DFT results

| crystal | symmetry | case | theory | remark | result |
|---|---|---|---|---|---|
| Se2V | #64 | 2D sheet, 2-layer slab | HSE06+D3(BJ) | - | VBM depth below vacuum 6.02 eV |
| Au2Pt7Sr3 | #12 | substitutional Ag on the Au site, sublattice concentration 1/6 | HSE | - | energy of substitution 0.21 eV |
| Cd6O5S | #146 | - | optB88-vdW | doubtful: it includes the strain energy of another functional's geometry | formation enthalpy -1.23 eV atom⁻¹ |
| HfPd2Pt | #63 | (0 0 1) slab, 9.2 Å thin film | HSE12s | - | electronic density of states near the Fermi level (within about 0.2 eV) 0.250 states/eV per atom |
| La8As3PSe4 | C2 | - | GGA-PBEsol | - | electronic density of states near the Fermi level (within about 0.4 eV) 0.416 states/eV per atom; energy of mixing ΔE_mix (reference states: La2AsSe and La2PSe, both in space group C2/c) 0.546 meV per atom |
| AlC2V4Zn | #187 | (11-20) slab, 5.8 Å thin film | HSE | - | calculated E_g 0.00 eV |
| AlAsInSb | #156 | - | r²SCAN | - | volume per atom 28.9 Å³ per atom |
| Au2Ga5 | #15 | (0 0 1) slab, 4.9 Å thin film | r²SCAN | doubtful | electronic density of states near the Fermi level (within about 0.2 eV) 0.378 states/eV per atom |